[r²SCAN+U] CaNiVO(PO4)2 in Pnma: incompressibility = 94 GPa
[DFT-r2SCAN] Y2Ir2Al in Immm: incompressibility = 131 GPa
[r²SCAN+rVV10] Ca3La3Pt4 in R-3: incompressibility = 60 GPa
[DFT-r2SCAN] CaB5O7F3 in Cmc21: incompressibility = 49 GPa
[DFT-r2SCAN] WC-type chromium monocarbide in P-6m2: incompressibility = 362 GPa
[r²SCAN+rVV10] Y2ScN3 in P-3m1: incompressibility = 184 GPa
[DFT-r2SCAN] Hf5PdSb3 in P63/mcm: incompressibility = 133 GPa
[DFT-r2SCAN] Sc3ZrO in Cm: incompressibility = 90 GPa
[DFT-r2SCAN] Pd7In in I4/mmm: incompressibility = 173 GPa
[DFT-r2SCAN] Cu4TiTe4 in P-43m: incompressibility = 61 GPa
[DFT-r2SCAN] Ba2CdSe3 in Pnma: incompressibility = 38 GPa
[DFT-r2SCAN] Dy2Rh6B in Fm-3m: incompressibility = 193 GPa
[DFT-r2SCAN] HfFeGe in P-62m: incompressibility = 146 GPa
[DFT-r2SCAN] ZnGa3ON3 in Pmn21: incompressibility = 184 GPa
[DFT-r2SCAN] Bi2Ta3S6 in P63/mcm: incompressibility = 76 GPa
[r²SCAN+rVV10] CdSiAsP in Cc: incompressibility = 78 GPa
[DFT-r2SCAN] Sr3Ga2O6 in P21/c: incompressibility = 70 GPa
[r²SCAN+rVV10] Rb3GaSe3 in C2/m: incompressibility = 19 GPa
[r²SCAN+rVV10] Co4Be3Ge in P4/mmm: incompressibility = 225 GPa
[DFT-r2SCAN] MgIr2Si in P4/mmm: incompressibility = 191 GPa
[r²SCAN+rVV10] Y3SnTe2 in C2/c: incompressibility = 63 GPa
[DFT-r2SCAN] Ti3Tc2Pd in P-3m1: incompressibility = 204 GPa
[DFT-r2SCAN] Zr2RhAu3 in P4mm: incompressibility = 169 GPa
[DFT-r2SCAN] ScNiP in Pnma: incompressibility = 158 GPa